Calculated properties

We ran r2SCAN meta-GGA on RuP4 [C2/c] (temperature: 300) and found that its maximum directional lattice thermal conductivity at 300 K from the Boltzmann transport equation with r2SCAN is 18.03 W m⁻¹ K⁻¹, its κ$_L$ (avg., isotopically pure, 300 K, r2SCAN-BTE) is 17.94 W m⁻¹ K⁻¹, its fractional four-phonon contribution to the inverse lifetime of heat-carrying phonons at 300 K from Boltzmann transport theory at the r2SCAN level is 3.1 %, its κ-weighted median phonon MFP (r2SCAN, BTE, 300 K) is 98.7 nm, its BTE-calculated LTC along the a axis at 300 K using r2SCAN is 18.02 W m⁻¹ K⁻¹ and its r2SCAN lattice thermal conductivity κ$_L$ in the b direction at 300 K from the phonon Boltzmann equation is 17.51 W m⁻¹ K⁻¹.